Simulation summary

Compound & Symmetry & Theory & Remark & Result & observed \\
\hline
Heusler Co$_{2}$GaMn & Fm$\bar{3}$m, #225 & r²SCAN & - & electronic DOS in a window of about ±0.4 eV centered on the Fermi energy 0.663 states/eV per atom; DOS spin polarization near E$_{F}$ 15.30 %; largest local spin magnetic moment μ$_{spin}$ 2.947 μB & ordered moment = 3 μB (L21, for Mn) \\
V4Co2Ni2SiGe3 & Fmm2 & r²SCAN & doubtful & electronic DOS in a window of about ±0.4 eV centered on the Fermi energy 0.498 states/eV per atom; DOS spin polarization near E$_{F}$ 81.23 % & - \\
trigonal In$_{3}$Ni$_{2}$ & P$\bar{3}$m1, #164 & LDA & - & electronic DOS in a window of about ±0.4 eV centered on the Fermi energy 0.330 states/eV per atom & - \\
cubic Se & Pm$\bar{3}$m, #221 & LDA (VWN) & - & electronic DOS in a window of about ±0.4 eV centered on the Fermi energy 0.508 states/eV per atom & - \\